DFT results

CdSr2O3 (Imm2), Hg dopant on a Cd site, site fraction 1/5 by HSE06 => theoretical width of the largest electronic gap close to EF 2.643 eV, theoretical HOMO-LUMO energy gap ΔEHL 2.643 eV